{"compound": "scotlandite (lead(II) sulfite)", "system": "(010) surface, 8.0-Å-thick slab", "method": "MACE-MPA-0 (machine-learned potential)", "surface energy [J/m2]": 0.26}
{"compound": "monoclinic intermetallic Ti4W(010) surface", "space_group": "P2_1/m, no. 11", "system": "6.9-Å-thick slab", "method": "r²SCAN", "surface energy [J/m2]": 2.18}
{"compound": "tetragonal strontium bismuth sulfide Sr3BiS4(100) surface", "space_group": "I4/mmm, no. 139", "system": "6.0-Å-thick slab", "method": "MACE-MPA-0 (machine-learned potential)", "surface energy [J/m2]": 0.25}
{"compound": "monoclinic AuAsTe4(010) surface", "space_group": "C2/m, no. 12", "system": "8.4-Å-thick slab", "method": "r²SCAN", "surface energy [J/m2]": 0.33}
{"compound": "tetragonal intermetallic FeCoPt2(100) surface", "space_group": "I4/mmm, no. 139", "system": "9.4-Å-thick slab", "method": "EAM (force field)", "surface energy [J/m2]": 2.63}
{"compound": "tetragonal intermetallic Sc3Ni2Ga(110) surface", "space_group": "P4/mmm, no. 123", "system": "4.5-Å-thick slab", "method": "HSE06", "remark": "doubtful: it includes the strain energy of another functional's geometry", "surface energy [J/m2]": 1.30}
{"compound": "tetragonal intermetallic InSnBi(100) surface", "space_group": "I4mm, no. 107", "system": "5.4-Å-thick slab", "method": "HSEsol", "remark": "doubtful: it includes the strain energy of another functional's geometry", "surface energy [J/m2]": 0.35}
{"compound": "tetragonal gold indium antimonide Au3InSb2(100) surface", "space_group": "I4/mmm, no. 139", "system": "4.0-Å-thick slab", "method": "r2SCAN+SOC", "remark": "doubtful: it includes the strain energy of another functional's geometry", "surface energy [J/m2]": 0.45}
{"compound": "rhombohedral zinc hexafluorostannate (ZnSnF6)", "space_group": "R-3, no. 148", "system": "(10-10) surface, 7.6-Å-thick slab", "method": "r²SCAN", "surface energy [J/m2]": 0.81}
{"compound": "orthorhombic InGa2P2Sb(010) surface", "space_group": "Imm2, no. 44", "system": "8.2-Å-thick slab", "method": "PET-MAD-S 1.6+D3(BJ) (machine-learned potential)", "surface energy [J/m2]": 0.76}
{"compound": "Ti3Al", "space_group": "I4/mmm", "system": "(100) surface, 7.9 Å film", "method": "HSE06", "remark": "doubtful: it includes the strain energy of another functional's geometry", "surface energy [J/m2]": 1.98}
{"compound": "Hf3Si2", "space_group": "P4/mbm", "system": "(100) surface, 10.5 Å film", "method": "SevenNet-0 (machine-learned potential)", "surface energy [J/m2]": 2.36}
{"compound": "orthorhombic intermetallic SrLa5Au6(100) surface", "space_group": "Cmmm, no. 65", "system": "7.9-Å-thick slab", "method": "MACE-MPA-0 (machine-learned potential)", "surface energy [J/m2]": 0.62}
{"compound": "tetragonal intermetallic Mg5PdCu4(110) surface", "space_group": "P4/mmm, no. 123", "system": "8.8-Å-thick slab", "method": "r²SCAN", "surface energy [J/m2]": 1.10}
{"compound": "Ti3MoIr2", "space_group": "Cmmm", "system": "(100) surface, 10.9 Å film", "method": "N12", "remark": "doubtful: it includes the strain energy of another functional's geometry", "surface energy [J/m2]": 2.66}
{"compound": "Pt3Cu4", "space_group": "I4/mmm", "system": "(100) surface, 5.5 Å film", "method": "MEAM (force field)", "surface energy [J/m2]": 1.54}
{"compound": "tetragonal silver tantalate(101) surface", "system": "8.0-Å-thick slab", "method": "PBEsol", "surface energy [J/m2]": 0.82}
{"compound": "orthorhombic ordered Hf0.5Ti0.5NiSi(100) surface", "space_group": "Pmn2_1, no. 31", "system": "7.4-Å-thick slab", "method": "TM", "remark": "doubtful: it includes the strain energy of another functional's geometry", "surface energy [J/m2]": 2.99}
{"compound": "monoclinic intermetallic Ca2Pd2Au3(001) surface", "space_group": "C2/m, no. 12", "system": "12.8-Å-thick slab", "method": "HISS", "remark": "doubtful: it includes the strain energy of another functional's geometry", "surface energy [J/m2]": 1.03}
{"compound": "BaVNiAs2", "space_group": "I-4m2", "system": "(100) surface, 5.9 Å film", "method": "PBEsol", "surface energy [J/m2]": 1.28}
{"compound": "cubic intermetallic MgZrPtAg(110) surface", "space_group": "F-43m, no. 216", "system": "4.6-Å-thick slab", "method": "LDA", "remark": "doubtful: it includes the strain energy of another functional's geometry", "surface energy [J/m2]": 1.66}
{"compound": "pyrite-type GeN2(001) surface", "space_group": "Pa-3, no. 205", "system": "7.0-Å-thick slab", "method": "rev-vdW-DF2", "surface energy [J/m2]": 1.96}
{"compound": "Sr2Ag2Ga", "space_group": "C2/c", "system": "(100) surface, 5.0 Å film", "method": "PBEsol", "surface energy [J/m2]": 0.63}
{"compound": "monoclinic barium lanthanum sulfide Ba3LaS4(110) surface", "space_group": "P2/c, no. 13", "system": "11.1-Å-thick slab", "method": "vdW-DF3-opt1", "remark": "doubtful: it includes the strain energy of another functional's geometry", "surface energy [J/m2]": 0.72}